Calculated properties

compound  space group  case  method  remark  result
trigonal Li3LaAs2  P-3m1  (10-10) surface plane, 11.2 Å film  r2SCAN+D3(BJ)  -  ionization energy 4.0 eV
trigonal SrBi2O6  P-31m  Au_Bi, 1 in 6  LDA  doubtful: it includes the strain energy of another functional's geometry  substitution energy 3.8 eV
In9Ga2Sn  Pmmm  neutral Ga vacancy, 24-atom cell  r²SCAN  -  mean outward shift of the defect site's first shell of neighbours -0.087 Å; largest shift of a host atom 0.761 Å
monoclinic CaSn3GeO9  C2  -  MACE-MPA-0 (machine-learned potential)  -  volume 15 Å³/atom
Mg6ZnAl  C2/m  -  GGA-PBEsol  -  density of states within about 0.4 eV of the Fermi level 0.388 states/eV per atom
cubic MnAl  Pm-3m  Sc_Mn, 1 in 16  PBEsol+DMFT  -  largest lasting moment of a d shell in the paramagnet 2.575 μB; largest instantaneous moment of a d shell 2.946 μB
hexagonal Ag3Al  P-6m2  (11-20) surface plane, 8.7 Å film  HSE06  doubtful: it includes the strain energy of another functional's geometry  surface energy 1.0 J/m2
orthorhombic Cu2HgGeSe2Te2  Fmm2  -  r2SCAN+SOC  -  density of states within about 0.2 eV of the Fermi level 0.057 states/eV per atom
Mg3V2O8  Cmce  Te substituting for Mg (site 2 of 2), 1 in 6  GGA-PBEsol  -  net spin moment of the cell 2 μB; largest spin moment on one atom 0.497 μB
rhombohedral HgIn4As4Se  R3m  (11-20) surface plane, 8.6 Å film  GGA-PBEsol  -  electron affinity 4.2 eV
rhombohedral ordered Sc0.4In0.6N  R3m  (11-20) surface plane, 3.5 Å film  LDA  -  electron affinity 3.4 eV
orthorhombic Sc4AsTe3  Cmmm  Ni_As, 1 in 4  GGA-PBEsol  -  substitution energy 2.4 eV
monoclinic Ag5Cu2  C2/m  -  GGA-PBEsol  -  density of states within about 0.4 eV of the Fermi level 0.268 states/eV per atom
PtNi3GeSi3  R3  Co substituting for Pt, 1 in 4  AM05  doubtful: it includes the strain energy of another functional's geometry  substitution energy -0.8 eV
tetragonal MgYGe  I4/mmm  Sb_Ge, 1 in 10  r2SCAN+SOC  -  density of states within about 0.4 eV of the Fermi level 0.301 states/eV per atom
orthorhombic Ba2SrS3  Immm  -  vdW-DF3-opt2  -  computed smallest direct gap 2.267 eV